Calculated properties

| crystal | symmetry | system | functional | remark | result |
|---|---|---|---|---|---|
| Cu₂FeSiS₄ (110) | Pmn2₁ | FeS termination above CuS, from the bulk band edges | r2SCAN | - | E_vac − E_CBM 4.2 eV |
| Ca₆Ir₂Ag | Immm | neutral Ca vacancy (V_Ca), Wyckoff position 8m (0.3, 0, 0.25), Ca-rich conditions | r2SCAN | - | energy of formation with atoms fixed at their unrelaxed positions 1.99 eV |
| Ni3Sn-type La3Al | P63/mmc | (0001) surface, ending in La3Al over La3Al | r2SCAN | - | work function Φ 3.2 eV |
| YAG (Y₃Al₅O₁₂) | - | Mo on the Al site (Mo_Al), crystallographic site 16a located at 0, 0, 0 | r2SCAN with HSE06 band edges | further charges may be stable | zero-phonon line (ZPL) for electron capture at q = +2 3.57 eV; lattice relaxation energy for electron capture by the +2 charge state 0.99 eV; average phonon energy for electron capture in charge state +2 87 meV; lower bound on the electron–phonon coupling strength (Huang–Rhys S) for electron capture at defect charge +2 11.4; classical barrier for nonradiative electron capture in the +2 charge state 1.69 eV; luminescence band maximum for radiative capture of an electron by the defect with charge +2 2.58 eV |
| La₄Sn₂O (101) | I4/mmm | LaO termination above La and, on the other side, La termination above Sn | r2SCAN | - | surface energy averaged over both terminations 0.82 J/m2; directionally averaged mean tensile surface stress f 0.7 N/m |
| sapphire (Al₂O₃) | - | Cu–C complex (Cuᵢ–C_O) | HSE06 | the host may rearrange around C_O–Cu_i(-3); the host may rearrange around Cu_i(-1); a level of C_O–Cu_i may be missing | complex binding energy for C_O²⁻ + Cuᵢ⁻ → (C_O–Cuᵢ)³⁻ (energy released on pairing) 0.89 eV |
| spinel Y₂MgS₄ | Fd3̄m | S self-interstitial (Sᵢ) | r2SCAN with HSE06 band edges | - | E(2+/+) - E_VBM 0.35 eV; E_CBM - E(2+/+) 2.43 eV; E(+/0) - E_VBM 0.74 eV; E_CBM - E(+/0) 2.04 eV; E(0/2-) - E_VBM 2.75 eV; E_CBM - E(0/2-) 0.04 eV |
| Ag₂CdSiTeSe₃ | Cm | Ni on the Cd site (Ni_Cd) | HSE06 | - | E(0/-) - E_VBM 0.71 eV; E_CBM - E(0/-) 0.50 eV |
| cubic Laves phase PuNi₂ (100) | Fd3̄m | half a plane of Ni termination above Pu | r2SCAN | - | surface energy 1.7 J/m2 |
| NdP5 | P21/m | (010) surface, ending in NdP over P, from the bulk band edges | r2SCAN | 4f levels left out | E_vac − E_CBM 4.1 eV |
| TaRuSb (111) | F4̄3m | Ta termination above Ru, from the bulk band edges | r2SCAN | - | IP 4.1 eV |
| Fe₃SnGe₂ | P6/mmm | neutral Sn vacancy (V_Sn), Sn-rich | r2SCAN | - | ΔEf 1.6 eV |